First-principles data

Within r2SCAN, IrAu₅ (C2/m, #12) is found to have an electronic DOS in a window of about ±0.2 eV centered on the Fermi energy of 0.423 states/eV per atom, a degree of spin polarisation around EF of -10.39 % and a largest local magnetic moment (spin contribution) of 0.656 μB.
Nb₄Al₃ (P6/mmm, #191) was studied in PBEsol, where its K0 equals 166 GPa.
TaCoNi₂ (Amm2, #38) ((001) in-plane biaxial strain of -1.5%) was studied in CHGNet 0.3.0 (machine-learned potential), where its average volume per atom equals 12.1 A^3/atom.
Within PBEsol, CsRbBr2I4 (R-3m) is found to have an elastic stiffness c13 of 0.14 GPa, an elastic stiffness c33 of 30.30 GPa, an elastic stiffness c44 of 2.30 GPa, a Poisson's ratio (Voigt–Reuss–Hill average) of 0.319, a longitudinal sound speed in the polycrystalline material of 1.770 km/s and a transverse elastic wave velocity in the polycrystal of 0.912 km/s.
Y₄AgAuZn₂ (Pmm2, #25) was studied in vdW-DF-C09, where its electronic DOS in a window of about ±0.2 eV centered on the Fermi energy equals 0.748 states/eV per atom.
AlGaS2Se (Cmc21) (-1.6% biaxial strain in the (010) plane) was studied in HSE06+D3, where its average electron effective mass equals 0.49 m_e.
Within GW (G0W0 from r²SCAN), Pb4CdS3Se2 (I4/mmm) (-2.4% uniaxial strain along [001]) is found to have a theoretical band-gap energy of 0.94 eV.
Within PET-OMAD-S (machine-learned potential), ordered CdBe₂Se₁.₅Te₁.₅ (P3m1, #156) ((0001) in-plane biaxial strain of +0.8%) is found to have a strain-induced change in total energy of 0.969 meV/atom and a mean in-plane stress σ∥ (positive = tensile) of 0.821 GPa.